Calculated properties

| formula | case | method | remark | result |
|---|---|---|---|---|
| non-crystalline Al2O3 carrying 7.2 fluorine atoms per nm² of surface | surface O atom (bonded to Al, and to Ta of the adsorbate; 0.5 Å above the adsorbate-free surface's top heavy atom) beside intact adsorbed TaCl5, adsorbed at a surface density of 0.90 × 10¹⁴ per cm² | PBEsol ΔSCF on r2SCAN+rVV10 geometries | its lab check passed, but had no case like this; one small patch, and a learned potential made the glass; the surface is metastable, as it has a lower form; a bond of the surface opens | O 1s XPS binding energy referred to the vacuum level of the surface before adsorption and calibrated to a single measured peak 537.40 eV; oxygen 1s core-electron binding energy shift (ΔCEBE) from the same level in the substrate -0.34 eV |
| α-cristobalite SiO2(101) with 4.9 single silanols per nm² | surface O atom (bonded to H and Si, and to Sn of the adsorbate; donating an H bond to O; level with the adsorbate-free surface's top heavy atom) beside the adsorbed product of the step Sn-O-H* + HfCl4 → Sn-O-HfCl3* + HCl (earlier: SnCl4 binds at O-H and loses Cl as HCl, then H2O replaces the grafted group's Cl with OH, releasing HCl (three times)), coverage 0.61 per nm² | r2SCAN ΔSCF on r2SCAN+rVV10 geometries | its lab check passed, but had no case like this; the product may have lower forms | O 1s XPS binding energy referred to the vacuum level of the surface before adsorption and calibrated to a single measured peak 539.84 eV; oxygen 1s core-electron binding energy shift (ΔCEBE) from the same level in the substrate 1.87 eV; O 1s CLS in the initial-state approximation, relative to the substrate peak 1.91 eV; final-state contribution to the O 1s core-level shift relative to the substrate peak -0.04 eV |
| hydroxylated monoclinic HfO2 (-111) facet with 2.3 terminal OH and 2.3 μ-OH groups per nm² | O atom (in C3H9HfO3; bonded to C and Hf, and to Hf of the surface; one of 2 alike) of the adsorbed product of the step O-H* + Hf(OMe)4 → O-Hf(OMe)3* + MeOH, adsorbed at a surface density of 0.76 × 10¹⁴ per cm² | PBEsol ΔSCF on r2SCAN+rVV10 geometries | its lab check passed, but had no case like this; the product may have lower forms | O 1s XPS binding energy referred to the vacuum level of the surface before adsorption and calibrated to a single measured peak 537.01 eV; oxygen 1s core-electron binding energy shift (ΔCEBE) from the same level in the substrate 1.67 eV |
| amorphous HfO2 between TaN(001) electrodes | O atom (bonded to 1 Ta at 2.12 Å and 3 Hf at 2.17 to 2.22 Å; 2.0 Å into the amorphous HfO2 from the electrode's outer plane) in a stack | PBEsol ΔSCF on r2SCAN geometries | atoms' shifts narrowly missed their lab check; one small model of the interface; the oxide's binding energies are probably too high | O 1s core-level binding energy referenced to EF and calibrated against one experimental peak 531.71 eV |
| Ru(0001), with a quarter layer of O in hcp hollows (2×2) | surface O atom (bonded to Ru, and to Si of the adsorbate; 0.8 Å above the adsorbate-free surface's top heavy atom) beside reacted SiHCl3 (split into Cl2Si (on O and Ru), H (on Ru) and Cl (on Ru)), coverage 0.99 per nm² | r2SCAN ΔSCF on r2SCAN+rVV10 geometries | its lab check passed, but had no case like this; other products may be lower | O 1s core-level binding energy relative to EF (calibrated against one experimental peak) 529.21 eV |
| hydroxylated wurtzite ZnO(0001), with 5.6 bridging OH per nm² | surface O atom (bonded to H and 3 Zn; level with the adsorbate-free surface's top heavy atom) beside the adsorbed product of the step OH* + aniline → NHPh* + H2O, coverage 0.92 per nm² | HSE06 ΔSCF on r2SCAN+rVV10 geometries | the slab has an unscreened polarization field; the slab's own field lowers the top's lines by roughly 0.2 eV against the substrate's; the product may have lower forms | O 1s XPS binding energy referred to the vacuum level of the surface before adsorption and calibrated to a single measured peak 534.17 eV; oxygen 1s core-electron binding energy shift (ΔCEBE) from the same level in the substrate 1.05 eV |
| (100) surface of Si0.5Ge0.5 with each dimer capped by OH at silicon and H at germanium, the groups alternating sides along the row | surface O atom (bonded to 2 H; accepting an H bond from O, donating an H bond to O; 0.4 Å above the adsorbate-free surface's top heavy atom) beside reacted H2O2 (split into O (on Si), OH (on Si) and H2O (with OH from the slab, with no bond to the surface)), adsorbed at a surface density of 0.82 × 10¹⁴ per cm² | PBEsol ΔSCF on r2SCAN+rVV10 geometries | one random arrangement of the alloy; other products may be lower | O 1s XPS binding energy referred to the vacuum level of the surface before adsorption and calibrated to a single measured peak 537.51 eV |
| O/TiN(111) (1 ML in bulk-continuation N sites, 1/3 of the O present as OH) | O atom (bonded to O, and to Ti of the surface; accepting an H bond from O; one of 2 alike) of intact adsorbed O3, adsorbed at a surface density of 1.08 × 10¹⁴ per cm² | r2SCAN ΔSCF on r2SCAN+rVV10 geometries | its lab check passed, but had no case like this; an idealized termination; at best metastable, as a reacted form is lower; a bond of the surface opens | O 1s core-level binding energy relative to EF (calibrated against one experimental peak) 531.36 eV |